Calculated properties

compound; space group; method; result
C10H9ClO2; P-1; r2SCAN+rVV10; "mean Bader charge (C) 0.15 e; mean Bader charge (H) 0.13 e; mean Bader charge (O) -1.25 e; mean Bader charge (Cl) -0.25 e"
CaV4O4(PO4)4; P-1, No. 2; r2SCAN+U; "mean Bader charge (Ca) 1.58 e; mean Bader charge (V) 2.36 e; mean Bader charge (P) 3.89 e; mean Bader charge (O) -1.33 e"
Mg2IrGa3 intermetallic; P63/mmc, No. 194; r2SCAN; "mean Bader charge (Mg) 1.61 e; mean Bader charge (Ir) -2.21 e; mean Bader charge (Ga) -0.34 e"
YIrGa4Al intermetallic; P4/mmm, No. 123; r2SCAN; "mean Bader charge (Y) 1.47 e; mean Bader charge (Ir) -1.46 e; mean Bader charge (Ga) 0.01 e; mean Bader charge (Al) -0.04 e"
Sc3IrIn3Sn2 intermetallic; P-62m, No. 189; r2SCAN; "mean Bader charge (Sc) 1.50 e; mean Bader charge (Ir) -1.87 e; mean Bader charge (In) 0.08 e; mean Bader charge (Sn) -1.44 e"
tantalum rhodium iridium germanide (Ta2RhIrGe2); Pm, No. 6; r2SCAN; "mean Bader charge (Ta) 1.56 e; mean Bader charge (Rh) -1.31 e; mean Bader charge (Ir) -1.65 e; mean Bader charge (Ge) -0.08 e"
BaAgSi2; Cmcm; r2SCAN; "mean Bader charge (Ba) 1.23 e; mean Bader charge (Ag) -0.28 e; mean Bader charge (Si) -0.47 e"
Sr2Ir2Sn intermetallic; C2/c, No. 15; r2SCAN; "mean Bader charge (Sr) 1.34 e; mean Bader charge (Ir) -1.35 e; mean Bader charge (Sn) 0.02 e"
RbVF4·2H2O; C2/c, No. 15; r2SCAN+U; "mean Bader charge (Rb) 0.92 e; mean Bader charge (V) 2.10 e; mean Bader charge (O) -1.29 e; mean Bader charge (H) 0.66 e; mean Bader charge (F) -0.77 e"
CaPt2Sn intermetallic; P63/mmc, No. 194; r2SCAN; "mean Bader charge (Ca) 1.42 e; mean Bader charge (Pt) -1.06 e; mean Bader charge (Sn) 0.70 e"
magnesium platinum oxide (MgPt3O8); R-3m, No. 166; r2SCAN+rVV10; "mean Bader charge (Mg) 1.77 e; mean Bader charge (Pt) 1.75 e; mean Bader charge (O) -0.88 e"
LaPd6Cu6 intermetallic; Immm, No. 71; r2SCAN; "mean Bader charge (La) 1.60 e; mean Bader charge (Pd) -0.34 e; mean Bader charge (Cu) 0.07 e"